Simulation summary

Q: What does r2SCAN + T-matrix and Boltzmann transport give for an Au-for-C substitution (AuC) in 4H-silicon carbide (4H phase, 1×10²⁰ cm⁻³ defects on C h sites, charge state +3, without free-carrier scattering, orientationally averaged) (remark: this method missed its lab check on dopants that give free carriers)?
A: The lattice thermal conductivity κL at room temperature in the mass-only approximation for defect scattering is 131 W/(m K).